Simulation summary

We ran PBE+D3(BJ) on the (010) surface of BaSeS in Cc (4.8 Å film) and found that its CBM depth below vacuum is 3.8 eV.